GeS, sheet, +2.4% biaxial strain in its plane by r²SCAN → effective mass of electrons 0.52 mₑ